When a surface O atom (bonded to 2 Si; 2.6 Å below the surface's top heavy atom; one of 10 alike) of α-quartz SiO2(10-10) with 7.6 vicinal silanols per nm² is calculated with r2SCAN+rVV10, the shortest bond length O-Si is 1.61 Å and the longest bond length O-Si is 1.62 Å.
When an O atom (bonded to 2 Si of the surface) of reacted N2O (split into N2 (with no bond to the surface) and O (on Si)) on (111) face of silicon whose topmost atoms each carry a single hydrogen atom (adsorbate coverage of 0.87 per nm²) is calculated with r2SCAN+rVV10 (remark: other products may be lower), the shortest bond length O-Si (to the surface) is 1.63 Å, the longest bond length O-Si (to the surface) is 1.65 Å and the height above the adsorbate-free surface's top heavy atom is 0.4 Å.
When an O atom (bonded to 2 Si of the surface) of reacted N2O (split into N2 (on Co) and O (on Si)) on bare CoSi2(111), ending in a Si-Co-Si trilayer (coverage 0.91 per nm²) is calculated with r2SCAN+rVV10 (remark: other products may be lower), the shortest bond length O-Si (to the surface) is 1.71 Å, the longest bond length O-Si (to the surface) is 1.74 Å and the height above the adsorbate-free surface's top heavy atom is -0.6 Å.